*Al(CH$_2$CHCH$_2$)I → *Al(CH$_2$CHCH$_2$) + *I on the Al/Ir-terminated IrAl(110) facet
functional: optB88-vdW//rev-vdW-DF2
remark: this method puts whole depositions too far uphill
reaction energy for separately adsorbed reactants and products: 0.07 eV

InGaZnO$_4$ in a low-density amorphous state at 5.24 g/cm³, O atom (bonded to 1 In, 1 Ga and 1 Zn at 1.87 to 2.10 Å), defect-free, quenched sample 4
functional: LAK on r²SCAN geometries
remark: such values missed their lab check; a learned potential made the glass
¹⁷O quadrupolar coupling constant C_Q: 3.86 MHz